{"compound": "(1 1 0) NbV5W4 surface", "space_group": "P4/mmm", "system": "slab thickness = 8.6 Å", "method": "HSE06", "average DOS within approximately ±0.2 eV of the Fermi level [states/eV per atom]": 0.676}
{"compound": "Y3Rh2PdIn3", "space_group": "P-62m", "method": "SCAN+rVV10", "average DOS within approximately ±0.2 eV of the Fermi level [states/eV per atom]": 0.643}
{"compound": "(1 1 0) Sc8RuCu2 surface", "space_group": "C2/m", "system": "slab thickness = 8.9 Å", "method": "PBEsol", "average DOS within approximately ±0.2 eV of the Fermi level [states/eV per atom]": 1.197}
{"compound": "Ru2AlSi", "space_group": "P4/mmm", "method": "r2SCAN", "average DOS within approximately ±0.2 eV of the Fermi level [states/eV per atom]": 0.412, "mean magnitude of the group velocity on the Fermi surface [10⁵ m/s]": 5.838}
{"compound": "(0 0 1) AuSn4Sb surface", "space_group": "C2/c", "system": "slab thickness = 11.8 Å", "method": "PBEsol", "average DOS within approximately ±0.2 eV of the Fermi level [states/eV per atom]": 0.477}
{"compound": "(10-10) Rh2In2Sn surface", "space_group": "P-3m1", "system": "slab thickness = 11.5 Å", "method": "r2SCAN+SOC", "average DOS within approximately ±0.2 eV of the Fermi level [states/eV per atom]": 0.544}
{"compound": "(10-10) Ta3V3Rh2 surface", "space_group": "R32", "system": "slab thickness = 10.0 Å", "method": "HSE06", "average DOS within approximately ±0.2 eV of the Fermi level [states/eV per atom]": 0.679}
{"compound": "CaIr2GaSi", "space_group": "P4/nmm", "method": "r2SCAN+SOC", "average DOS within approximately ±0.2 eV of the Fermi level [states/eV per atom]": 0.312}
{"compound": "(10-10) HfPdIn surface", "space_group": "P-62m", "system": "slab thickness = 6.6 Å", "method": "LDA", "average DOS within approximately ±0.2 eV of the Fermi level [states/eV per atom]": 1.025}
{"compound": "alpha-TiCl3", "space_group": "R-3", "system": "2D sheet, 1L nanosheet", "method": "LDA", "average DOS within approximately ±0.2 eV of the Fermi level [states/eV per atom]": 0.823, "spin polarisation near the Fermi level [%]": 99.14, "maximum local spin moment [Bohr magnetons]": 0.738}
{"compound": "Ca2AgIn", "system": "(100) surface slab, parent-cubic {110} orientation, with a thickness of about 10 Å", "method": "r2SCAN", "remark": "doubtful", "average DOS within approximately ±0.2 eV of the Fermi level [states/eV per atom]": 0.664}
{"compound": "(1 0 1) TiCuSn4 surface", "space_group": "P4/mcc", "system": "slab thickness = 8.4 Å", "method": "r2SCAN", "average DOS within approximately ±0.2 eV of the Fermi level [states/eV per atom]": 0.642}
{"compound": "(0 1 0) Ti3Ru surface", "space_group": "Cmcm", "system": "slab thickness = 4.4 Å", "method": "r2SCAN", "average DOS within approximately ±0.2 eV of the Fermi level [states/eV per atom]": 1.264}
{"compound": "(11-20) SrZn3 surface", "space_group": "R-3m", "system": "slab thickness = 4.3 Å", "method": "PBEsol", "average DOS within approximately ±0.2 eV of the Fermi level [states/eV per atom]": 0.865}
{"compound": "YZrGe", "space_group": "P4/nmm", "system": "(100) surface, 4.1 Å film", "method": "HSE12s", "average DOS within approximately ±0.2 eV of the Fermi level [states/eV per atom]": 1.324}
{"compound": "Nb3WCN3", "space_group": "P3m1", "method": "r2SCAN+D3(BJ)-ATM", "average DOS within approximately ±0.2 eV of the Fermi level [states/eV per atom]": 0.167}
{"compound": "Mo4Cr3", "space_group": "I4/mmm", "method": "r2SCAN+rVV10", "average DOS within approximately ±0.2 eV of the Fermi level [states/eV per atom]": 0.618}
{"compound": "PtAl3", "space_group": "Pnma", "system": "(110) surface, 7.6 Å film", "method": "PBEsol", "average DOS within approximately ±0.2 eV of the Fermi level [states/eV per atom]": 0.392}
{"compound": "(1 0 1) BaMgAu surface", "space_group": "P4/nmm", "system": "slab thickness = 4.0 Å", "method": "r2SCAN+SOC", "remark": "doubtful", "average DOS within approximately ±0.2 eV of the Fermi level [states/eV per atom]": 0.590}
{"compound": "(0 0 1) Ti5Ru6Sb surface", "space_group": "Immm", "system": "slab thickness = 19.6 Å", "method": "r2SCAN", "average DOS within approximately ±0.2 eV of the Fermi level [states/eV per atom]": 0.493}
{"compound": "(11-20) Zr3MoAl2N2 surface", "space_group": "P3m1", "system": "slab thickness = 7.9 Å", "method": "LDA", "average DOS within approximately ±0.2 eV of the Fermi level [states/eV per atom]": 0.589}
{"compound": "(11-20) TiNbC surface", "space_group": "R3m", "system": "slab thickness = 6.2 Å", "method": "HSE06", "average DOS within approximately ±0.2 eV of the Fermi level [states/eV per atom]": 0.427}
{"compound": "P", "space_group": "P-3m1", "method": "LDA", "average DOS within approximately ±0.2 eV of the Fermi level [states/eV per atom]": 0.202, "mean magnitude of the group velocity on the Fermi surface [10⁵ m/s]": 7.950}
{"compound": "(1 1 0) Rh4NiIn5 surface", "space_group": "P4/mmm", "system": "slab thickness = 8.8 Å", "method": "HSE06", "average DOS within approximately ±0.2 eV of the Fermi level [states/eV per atom]": 0.424}
{"compound": "NbCu2", "space_group": "I4/mmm", "system": "(100) surface, 5.4 Å film", "method": "HSE06", "average DOS within approximately ±0.2 eV of the Fermi level [states/eV per atom]": 0.821}
{"compound": "(10-10) Y3NiZn2Al3 surface", "space_group": "P-62m", "system": "slab thickness = 6.0 Å", "method": "vdW-DF3-opt2", "average DOS within approximately ±0.2 eV of the Fermi level [states/eV per atom]": 0.993}
{"compound": "Au3Sb2", "space_group": "P-3m1", "method": "HSE06", "average DOS within approximately ±0.2 eV of the Fermi level [states/eV per atom]": 0.343}
{"compound": "Y2SbTe", "space_group": "P4/mmm", "system": "(110) surface, 18.3 Å film", "method": "TM", "remark": "doubtful", "average DOS within approximately ±0.2 eV of the Fermi level [states/eV per atom]": 0.362}
{"compound": "(1 0 0) SrScPd2Al surface", "space_group": "I-4m2", "system": "slab thickness = 8.5 Å", "method": "r2SCAN", "remark": "doubtful", "average DOS within approximately ±0.2 eV of the Fermi level [states/eV per atom]": 0.727}
{"compound": "Au3Sn4", "space_group": "C2/m", "method": "PBEsol", "average DOS within approximately ±0.2 eV of the Fermi level [states/eV per atom]": 0.379, "shear modulus (VRH average) [GPa]": 17.37, "aggregate Young's modulus Y (VRH) [GPa]": 48.74, "Voigt-Reuss-Hill Poisson ratio ν_VRH": 0.403, "longitudinal wave velocity of the polycrystalline aggregate [km s⁻¹]": 3.156, "transverse sound velocity vt of the polycrystalline aggregate [km s⁻¹]": 1.272}
{"compound": "Sc2ZnN", "space_group": "Cmcm", "method": "optB88-vdW", "average DOS within approximately ±0.2 eV of the Fermi level [states/eV per atom]": 0.477}
{"compound": "(0 0 1) Ni2HfSi surface", "space_group": "Pmma", "system": "slab thickness = 12.1 Å", "method": "PBEsol", "average DOS within approximately ±0.2 eV of the Fermi level [states/eV per atom]": 0.749}